First-principles data

Crystal & System & Theory & Remark & Result \\
\hline
amorphous phase of In-Ga-Zn-O with 4:2:3 cation stoichiometry & Ga atom (neighbours O at 1.82, 1.84, 1.86 and 1.89 Å; nearest metal Ga at 2.94 Å), defect-free, quenched sample 6 & r2SCAN ΔSCF & not checked against measurements; a learned potential made the glass & Ga 2p binding energy relative to the average for gallium in the defect-free film 0.12 eV \\
gas-phase reaction Sn(OEt)4 → Sn(OH)(OEt)3 + C2H4 & - & transition-state theory on CCSD(T)//PBE0-D3(BJ) & not checked against measurements & log10 k_uni (s⁻¹) in the high-pressure limit at 200 °C -14.2; log10 k_uni (s⁻¹) in the high-pressure limit at 300 °C -9.2; log10 k_uni (s⁻¹) in the high-pressure limit at 400 °C -5.7 \\
reaction Al(N(CH3)2)(CH3)* → Al(N(CH3)2)* + CH3* on Mo(110) & - & RPBE//rev-vdW-DF2 & - & forward activation barrier from the adsorbed reactant 0.85 eV \\
(100) surface of HfF4 & reaction Hf(Me2amd)3* + F* → Hf vacancy + HfF(Me2amd)3(g) (Me2amd = N,N'-dimethylacetamidinate) at a top Hf atom (originally bonded to 6 F), 1.52 nm² cell & RPBE//r2SCAN+rVV10 & not checked against measurements; a state may be metastable & desorption energy (E_des) of the etch product -0.60 eV \\